{"formula": "CaIrAl4Si2", "sg": "P4/mmm", "case": "+2.4% shear strain between [100] and [001]", "xc": "optB88-vdW", "calculated band-gap energy [eV]": 0.00}
{"formula": "Ag₃HfCl₇", "sg": "Cm, #8", "xc": "DFT-PBEsol", "calculated band-gap energy [eV]": 2.58}